At the r2SCAN+rVV10//rev-vdW-DF2 level, the reaction Ni(dmap)2* → Ni(CH3N(CH3)CH2C(CH3)O)(dmap)* + H* on Al/Ni-terminated NiAl(110) precovered with 1.8 CH3CH(CH2)CH3 per nm² (1.64 nm² cell, dmap: 1-dimethylamino-2-propoxide) (remark: the same calculation in rev-vdW-DF2 missed its lab check on clean surfaces' barriers; the barrier may be far too high, as the path may not begin at the reactant's lowest pose; any barrier to entering the layer is left out) shows an ETS − E(gas-phase reactant) of -0.96 eV.

At the RPBE//rev-vdW-DF2 level, the surface reaction SiH(CH3)3_ads → SiH(CH3)2_ads + CH3_ads on Mo(110) with a Br precoverage of 5.3 × 10¹⁴ atoms/cm² (cell cross-section 1.12 nm^2) (remark: the layer rearranges into a higher form than its reference, and a lower one may exist; any barrier to entering the layer is left out; only an estimate, as no saddle converged) shows an ETS − E(gas-phase reactant) of 1.98 eV.

At the rev-vdW-DF2 level, the reaction HCl* → Cl* + H* on Si-terminated PtSi(011) (axes b < a < c) precovered with 10.1 F per nm² (cell cross-section 1.58 nm^2) (remark: this method missed its lab check on clean surfaces' barriers; the layer has a lower arrangement that the search missed; the barrier may be far too high, as the path may not begin at the reactant's lowest pose; the surface itself rearranges; counts from the reactant's rearranged layer; the top may be too high, as its layer is in a higher form than the reactant's; may include a further rebuilding of the surface; the saddle is mainly another motion than the bond's breaking) shows an ETS − E(gas-phase reactant) of 0.42 eV and a ΔΔE_TS (covered − clean, each vs. gas phase) of 0.52 eV.

According to RPBE//rev-vdW-DF2, the reaction Ir(MeCp)(chd)* → Ir(chd)* + (MeCp)* on Ir(211) precovered with 1.6 (MeCp) per nm² (1.82 nm² cell, chd: 1,3-cyclohexadiene) (remark: the top lies below the separated reactants or products) has an ETS − E(gas-phase reactant) of 0.63 eV and a ΔΔE_TS (covered − clean, each vs. gas phase) of 1.84 eV.

According to RPBE//rev-vdW-DF2, the dissociation of adsorbed SiH4 into adsorbed SiH3 and H on the Si-terminated C54-TiSi2(111) surface precovered with 10.3 CH3/nm² (cell cross-section 1.36 nm^2) (remark: the layer has a lower arrangement that the search missed; the surface itself rearranges; may include a further rebuilding of the surface) has an ETS − E(gas-phase reactant) of 1.40 eV.

According to r2SCAN+rVV10//rev-vdW-DF2, the decomposition of NH3* into NH2* and H* over Rh(211) with MeCp preadsorbed at 1.7 × 10¹⁴ cm⁻² (cell cross-section 1.78 nm^2) (remark: the same calculation in rev-vdW-DF2 missed its lab check on clean surfaces' barriers; the layer has a lower arrangement that the search missed; any barrier to entering the layer is left out; the slab's lower magnetic state isn't used) has an ETS − E(gas-phase reactant) of -0.17 eV.

At the rev-vdW-DF2 level, the reaction SiH3Cl* → SiH2Cl* + H* on Si-terminated IrSi(011) (axes b < a < c) precovered with 10.2 F per nm² (1.57 nm² cell) (remark: this method missed its lab check on clean surfaces' barriers; the layer has a lower arrangement that the search missed; the saddle has no imaginary mode on a rigid slab; the surface itself rearranges; counts from the reactant's rearranged layer; the top may be too high, as its layer is in a higher form than the reactant's; the search may have missed a lower arrangement of the layer; may include a further rebuilding of the surface; any barrier to entering the layer is left out; DFT didn't follow the whole path) shows an ETS − E(gas-phase reactant) of -0.24 eV.

At the RPBE//rev-vdW-DF2 level, the reaction HCl* → Cl* + H* on Si-terminated tetragonal WSi2(112) precovered with 8.0 Cl per nm² (1.24 nm² cell) (remark: the layer has a lower arrangement that the search missed; the surface itself rearranges; counts from the reactant's rearranged layer; may include a further rebuilding of the surface) shows an ETS − E(gas-phase reactant) of 1.02 eV and a ΔΔE_TS (covered − clean, each vs. gas phase) of 0.72 eV.

At the rev-vdW-DF2 level, the reaction Ni(iPr-dad)2* → Ni(CH3CH(CH3)NCHCHNC(CH3)CH3)(iPr-dad)* + H* on Ni/Si-terminated NiSi(111) precovered with 2.6 H per nm² (1.54 nm² cell, iPr-dad: 1,4-diisopropyl-1,4-diazabutadiene) (remark: this method missed its lab check on clean surfaces' barriers; any barrier to entering the layer is left out) shows an ETS − E(gas-phase reactant) of -0.87 eV.

At the rev-vdW-DF2 level, surface Al(CH3)2Cl splitting into Al(CH3)Cl and CH3, all adsorbed, on Al/Rh-terminated RhAl(110) precovered with 11.9 F per nm² (cell cross-section 1.01 nm^2) (remark: this method missed its lab check on clean surfaces' barriers; the layer has a lower arrangement that the search missed; the saddle has no imaginary mode on a rigid slab; the surface itself rearranges; the layer rearranges into a higher form than its reference, and a lower one may exist; may include a further rebuilding of the surface; any barrier to entering the layer is left out) shows an ETS − E(gas-phase reactant) of -1.67 eV.

At the r2SCAN+rVV10//rev-vdW-DF2 level, the reaction Si3H8* → SiH3SiH2SiH2* + H* on Si-terminated tetragonal MoSi2(112) precovered with 14.5 F per nm² (1.24 nm² cell) (remark: the same calculation in rev-vdW-DF2 missed its lab check on clean surfaces' barriers; the layer has a lower arrangement that the search missed; the barrier may be far too high, as the path may not begin at the reactant's lowest pose; the surface itself rearranges; counts from the reactant's rearranged layer; the top may be too high, as its layer is in a higher form than the reactant's; may include a further rebuilding of the surface) shows an ETS − E(gas-phase reactant) of 1.02 eV and a ΔΔE_TS (covered − clean, each vs. gas phase) of 1.22 eV.

At the rev-vdW-DF2 level, the surface reaction CH3CH2OH_ads → CH3CHOH_ads + H_ads on Ru(0001) with 11.8 × 10¹⁴ cm⁻² of preadsorbed F (cell cross-section 1.02 nm^2) (remark: this method missed its lab check on clean surfaces' barriers; any barrier to entering the layer is left out) shows an ETS − E(gas-phase reactant) of 0.23 eV.